crystal	case	theory	remark	ZPE correction to the reaction energy, separated reactants → product [eV]
clean Si(001)-(2×1) surface	reaction Si3H8(g) → Si2H5* + SiH3* (dissociative adsorption; the two halves go to facing atoms of two dimer rows) at whichever two nearby dimer atoms give the lowest path (bare Si and bare Si), 2.36 nm² surface cell	r2SCAN+rVV10	a state with two lone dangling bonds may have a lower, spin-polarized form	0.04